{"compound": "B2 ZnLa", "method": "r2SCAN+rVV10", "shear modulus [GPa]": 28, "Young's modulus [GPa]": 71}
{"compound": "Ta₂HfN", "space_group": "P4/nmm", "method": "r²SCAN", "shear modulus [GPa]": 84, "Young's modulus [GPa]": 225}